Calculated properties

Q: What does r2SCAN+rVV10 give for the etch step (*N)3Si(NH2) + HF(g) → (*N)3SiF + NH3(g) (HF replacing NH2, with a neighbouring group of the surface as the proton's relay) on amorphous Si3N4 functionalized with NH2 (4.3/nm²) and NH (4.3/nm²) (at the Si that starts bonded to N at 1.72, N at 1.75, N at 1.77 and N at 1.77 Å, whose 1.72 Å bond breaks, 1.16 nm² cell) (remark: its edge-sharing tetrahedra may be unusually reactive; one patch of a glass that a learned potential made; one site of one small amorphous model; the surface is metastable, as it has a lower form)?
A: The E_HOMO of the reacted slab (E_vac = 0, any gas product removed) is -4.71 eV, the lowest unoccupied orbital energy ε_LUMO of the slab relative to E_vac (post-step, any volatile product removed) is -0.86 eV and the Δμ_⊥ per cell (outward positive, post-step minus pre-step surface, any gas product gone) is -0.13 e Å.

Q: What does r2SCAN+rVV10 give for the etch step (*Si)SiF3 + HCl(g) → *SiH + SiClF3(g) (HCl breaking the last Si-Si back bond; once the site has reacted with 2 F2) on F/Si(111) at a coverage of one F on every top-layer Si atom (1.15 nm² cell) (remark: an adsorbed atom starts beneath the surface; its k-points omit Γ, so the gap may be too wide)?
A: The highest occupied level of the slab relative to the vacuum level before reaction is -7.06 eV and the vacuum-aligned LUMO level of the starting slab is -5.55 eV.

Task: estimate the r2SCAN+rVV10 result for the etch step (*O)SiF3 + HF(g) + NH3(g) → *OH + NH3(g) + SiF4(g) (HF breaking the last Si-O back bond, with NH3 as the proton's relay; once the site has reacted with 1 HF) on a-SiO2 surface at a coverage of 4.1 F nm⁻² (at the Si that starts bonded to F at 1.56, F at 1.57, F at 1.57 and O at 1.61 Å, whose 1.61 Å bond breaks, 1.45 nm² cell) (remark: one edge is a state of the slab's back; one patch of a glass that a learned potential made; one site of one small amorphous model; the surface is metastable, as it has a lower form).
Answer: highest occupied level of the slab relative to the vacuum level before reaction -8.87 eV, vacuum-aligned LUMO level of the starting slab -2.41 eV, E_HOMO of the reacted slab (E_vac = 0, any gas product removed) -8.33 eV and lowest unoccupied orbital energy ε_LUMO of the slab relative to E_vac (post-step, any volatile product removed) -1.90 eV

Task: estimate the HSE06//r2SCAN+rVV10 result for m-HfO2(-111), clean before modification, with 1.5 O nm⁻² converted to 2 F each (1.31 nm² cell).
Answer: highest occupied state of the slab relative to the vacuum level -7.65 eV and E_CBM − E_vac of the slab -2.03 eV

Q: What does r2SCAN+rVV10 give for initially bare anatase TiO2(101), after replacing 5.2 O per nm² by 2 Cl each (1.16 nm² cell)?
A: The highest occupied state of the slab relative to the vacuum level is -8.18 eV and the E_CBM − E_vac of the slab is -6.39 eV.

Task: estimate the r2SCAN+rVV10 result for the etch step (*Ge)GeH3 + H(g) → *Ge• + GeH4(g) (H• breaking the last Ge-Ge back bond; once the site has reacted with 2 H2) on Ge(100)-(2×1), with one H on each dimer atom (1.28 nm² cell) (remark: its k-points omit Γ, so the gap may be too wide; may include the relief of strain in an etched pit).
Answer: E_HOMO of the reacted slab (E_vac = 0, any gas product removed) -4.67 eV and lowest unoccupied orbital energy ε_LUMO of the slab relative to E_vac (post-step, any volatile product removed) -4.19 eV

Task: estimate the HSE06//r2SCAN+rVV10 result for m-ZrO2(-111), clean before modification, with 0.8 O nm⁻² converted to 2 Cl each (1.33 nm² cell).
Answer: highest occupied state of the slab relative to the vacuum level -7.85 eV and E_CBM − E_vac of the slab -2.74 eV

Task: estimate the r2SCAN+rVV10 result for the etch step (*Ge)(*Si)SiH2 + H(g) → (*Ge)SiH3 + *Si• (H• breaking the Si-Si back bond; once the site has reacted with 1 H2) on (2×1)-reconstructed Si0.5Ge0.5(100) surface with each dimer atom terminated by one hydrogen atom (at a site with one Si that starts bonded to H at 1.49, H at 1.49, Si at 2.35 and Ge at 2.39 Å, whose 2.35 Å bond breaks, 1.22 nm² cell) (remark: its k-points omit Γ, so the gap may be too wide; one random arrangement of the alloy).
Answer: highest occupied level of the slab relative to the vacuum level before reaction -5.06 eV and vacuum-aligned LUMO level of the starting slab -3.32 eV

Q: What does r2SCAN+rVV10 give for the etch step (*C)3SiH + NF2(g) → (*C)3Si• + NHF2(g) (NF2• taking H) on 4H-SiC(0001) slab whose top-layer Si atoms are each capped with a single H (0.98 nm² cell) (remark: on the hexagonally stacked one of this polytype's two terraces)?
A: The highest occupied level of the slab relative to the vacuum level before reaction is -6.13 eV, the vacuum-aligned LUMO level of the starting slab is -3.29 eV and the μ_⊥(TS) − μ_⊥(initial surface) per cell, positive toward the vacuum is -0.22 e Å.

Task: estimate the HSE06//r2SCAN+rVV10 result for wurtzite-type ZnO(10-10), clean surface (1.34 nm² cell).
Answer: highest occupied state of the slab relative to the vacuum level -6.70 eV and E_CBM − E_vac of the slab -4.17 eV

Q: What does HSE06-D3(BJ)//r2SCAN+rVV10 give for β-ZrF4(100) slab with one ZrF4 unit added (1.54 nm² cell)?
A: The highest occupied state of the slab relative to the vacuum level is -11.74 eV and the E_CBM − E_vac of the slab is -4.99 eV.

Task: estimate the r2SCAN+rVV10 result for the initially clean (0001) facet of α-phase Al2O3 with HCl adsorbed to a surface density of 0.7 × 10¹⁴ molecules/cm² (1.37 nm² cell).
Answer: highest occupied state of the slab relative to the vacuum level -7.07 eV and E_CBM − E_vac of the slab -1.90 eV